Calculated properties

## rhombohedral LaAlO3 in R-3c, vacancy of O next to a vacancy of O
DFT (r2SCAN) results
metastable trap level E<sub>t</sub> − E<sub>v</sub> (+4/+3): 2.64 eV
metastable trap level E<sub>t</sub> − E<sub>v</sub> (+3/+2): 2.58 eV

## chalcopyrite copper indium ditelluride, H<sub>i</sub> defect
DD-RSH-CAM results
trap level E<sub>t</sub> − E<sub>v</sub> (+1/-1): 0.67 eV
trap depth E<sub>c</sub> − E<sub>t</sub> (+1/-1): 0.68 eV

## CoFeV<sub>6</sub> in P4/mmm
r²SCAN + spin-orbit coupling results
magnetocrystalline anisotropy K: 0.013 MJ/m³
magnetocrystalline anisotropy (MCA): 0.0010 meV per magnetic atom

## CaCu3Ti4O12 in Im-3, at 300 K
DFT (r2SCAN) results
phonon thermal conductivity: 6.6 W/(m·K)
lattice thermal conductivity at a grain size of 100 nm: 5.3 W/(m·K)
lattice thermal diffusivity (D<sub>lat</sub>): 2.1 mm²/s

## amorphous Al<sub>0.6</sub>Ca<sub>0.4</sub>O<sub>0.79</sub>N<sub>0.34</sub>/Si
DFT (r2SCAN) results
remark: a learned potential made the glass; this method failed its lab check
insulator density: 2.891 g cm⁻³
high-frequency dielectric constant of the insulator: 3.334

## ZnAuSr in P-6m2
DFT (r2SCAN) results
electric field gradient V<sub>zz</sub> at Au: 25.6 ×10²¹ V/m²
electric field gradient asymmetry η at the gold nucleus: 0.00

## Pd<sub>9</sub>Fe<sub>2</sub>V in P4/mmm
r²SCAN + spin-orbit coupling results
m<sub>L</sub>(V) with spins along the c direction: 0.016 μB
m<sub>L</sub>(Fe) with spins along the c direction: 0.064 μB
orbital magnetic moment of vanadium with spins along the a axis: 0.019 μB
orbital magnetic moment of iron with spins along the a axis: 0.062 μB

## PaMgLi<sub>2</sub>S<sub>4</sub> in I-4m2
DFT (r2SCAN) results
nearest-neighbour Mg–S distance: 2.58 Å
nearest-neighbour Li–S distance: 2.68 Å
nearest-neighbour Pa–S distance: 2.68 Å

## kyanite-type Al2GeO5 in P-1, Sb on Ge's site, site 2i at 0.21 0.7 0.07, in the growth that favours it most
r²SCAN with HSE06 band edges results
formation energy at the VBM for charge state +1: -1.34 eV
formation energy at the VBM for charge state 0: 2.67 eV
formation energy at the VBM for charge state -1: 7.15 eV

## TaNp<sub>3</sub>Na<sub>4</sub>N<sub>8</sub> in R-3m
DFT (r2SCAN) results
distance to the convex hull: 39 meV atom⁻¹

## m-hafnium dioxide, Ba<sub>Hf</sub>-C<sub>O</sub> pair
hybrid DFT (HSE06) results
trap level E<sub>t</sub> − E<sub>v</sub> (+2/+1): 3.30 eV
trap depth E<sub>c</sub> − E<sub>t</sub> (+2/+1): 2.42 eV

## V2IrPd5 in Amm2, 193Ir Mössbauer spectrum
DFT (r2SCAN) results
nuclear quadrupole splitting of Ir: 1.25 mm/s
electric field gradient V<sub>zz</sub> at Ir: 7.96 ×10²¹ V/m²
electric field gradient asymmetry η at the iridium nucleus: 0.30

## Ca4CuAu in C2/c
DFT (r2SCAN) results
electric field gradient V<sub>zz</sub> at Au: -13.9 ×10²¹ V/m²
electric field gradient asymmetry η at the gold nucleus: 0.14

## LiSr<sub>2</sub>BeB<sub>3</sub>O<sub>8</sub> in P2<sub>1</sub>/c, at 300 kelvin
DFT (r2SCAN) results
4ph percentage of the scattering rate of heat-carrying modes: 16
percentage of κ<sub>lat</sub> carried by phonon coherences: 42

## PtRu<sub>5</sub> in Amm2
DFT (r2SCAN) results
electric field gradient V<sub>zz</sub> at Pt: 2.94 ×10²¹ V/m²
electric field gradient asymmetry η at the platinum nucleus: 0.29

## MgNiPt2 in I4/mmm
DFT (r2SCAN) results
electric field gradient V<sub>zz</sub> at Pt: 17.0 ×10²¹ V/m²
electric field gradient asymmetry η at the platinum nucleus: 0.00

## Ir<sub>2</sub>La<sub>3</sub>Ge<sub>3</sub> in Cmcm, 193Ir Mössbauer spectroscopy
DFT (r2SCAN) results
nuclear quadrupole splitting of Ir: 3.25 mm/s
electric field gradient V<sub>zz</sub> at Ir: 21.1 ×10²¹ V/m²
electric field gradient asymmetry η at the iridium nucleus: 0.01

## PdRh<sub>2</sub>Cr in R-3m
r²SCAN + spin-orbit coupling results
Cr orbital magnetic moment (spin quantization axis along [0.50 1 0.03]): 0.018 μB
Rh orbital magnetic moment (spin quantization axis along [0.50 1 0.03]): 0.012 μB
orbital magnetic moment of chromium with spins along the a axis: 0.021 μB

## FeZrP in Pnma
r²SCAN + spin-orbit coupling results
orbital magnetic moment of iron with spins along the b axis: 0.061 μB
orbital magnetic moment of zirconium with spins along the a axis: -0.006 μB

## amorphous Nb<sub>0.8</sub>Si<sub>0.2</sub>O<sub>2.4</sub>/Si
DFT (r2SCAN) results
remark: a learned potential made the glass; this method failed its lab check
insulator density: 3.516 g cm⁻³
high-frequency dielectric constant of the insulator: 3.678

## Ga<sub>2</sub>AuBaSi in Imm2, 197Au Mössbauer spectroscopy
DFT (r2SCAN) results
nuclear quadrupole splitting of Au: 1.64 mm/s
electric field gradient V<sub>zz</sub> at Au: 13.5 ×10²¹ V/m²
electric field gradient asymmetry η at the gold nucleus: 0.96

## Cd<sub>2</sub>OSe in I-42d, Cd<sub>Se</sub> defect, Δμ at the growth limit of lowest defect ΔH<sub>f</sub>
r²SCAN with HSE06 band edges results
formation energy at the VBM for charge state +1: -0.36 eV

## Rb3Ta(O2)4 in I-42m, at 300 K
DFT (r2SCAN) results
percentage of κ<sub>lat</sub> carried by phonon coherences: 28

## zircon-type lutetium vanadate, at the r²SCAN equilibrium geometry
G0W0 from PBE results
theoretical lowest direct bandgap: 4.90 eV
expt.: band gap 3.8 eV (single crystal)